First-principles data

TaNb$_2$C in P6$_3$/mmc, No. 194; HSE; computed band gap: 0.00 eV
K$_2$Ca$_2$SbBi in P4mm, No. 99; HSE (remark: doubtful); hole mass (harmonic mean over directions): 1.885 m_e